DFT results

Q: What does ωB97M-V/SMD//B3LYP-D4 give for Y(OH)<sub>2</sub>(H<sub>2</sub>O)-OY(OH)<sub>2</sub>(H<sub>2</sub>O) in water (pre-attack state, target bond denoted by the dash)?
A: The Y-O Wiberg bond order (bond to the leaving group) is 0.50, the intrinsic atomic orbital charge on the central Y is 1.62 e, the intrinsic atomic orbital charge on the leaving O is -0.84 e, the HOMO energy is -10.393 eV and the LUMO energy (may be a diffuse state) is 0.466 eV.

Task: estimate the ωB97M-V/SMD//B3LYP-D4 result for the second transition state for breaking the Y-O bond between Y(OH)<sub>2</sub>(H<sub>2</sub>O) and OSi(OH)<sub>3</sub> with H<sub>3</sub>PO<sub>4</sub> in water, in a cluster model of yttrium silicate (3 further explicit waters, etchant at 1 mol/L, a path on which the metal first binds the new group; at this point: Y-O forms).
Answer: Y-O Wiberg bond order (bond to the leaving group) 0.62, intrinsic atomic orbital charge on the central Y 1.49 e, intrinsic atomic orbital charge on the leaving O -1.01 e and Y-O Wiberg bond order (forming bond) 0.10

Q: What does ωB97M-V/SMD//B3LYP-D4 give for the fourth transition state (TS4) of H<sub>3</sub>PO<sub>4</sub> attack on the Y-O bond of the Y<sub>2</sub>O<sub>3</sub> model cluster YCl<sub>2</sub>(H<sub>2</sub>O)-OY(OH)<sub>2</sub>(H<sub>2</sub>O) in water (3 further explicit waters, etchant at 1 mol/L, a path on which the metal first binds the new group; at this point: Y-O breaks)?
A: The Y-O Wiberg bond order (bond to the leaving group) is 0.09, the intrinsic atomic orbital charge on the central Y is 1.24 e and the intrinsic atomic orbital charge on the leaving O is -0.67 e.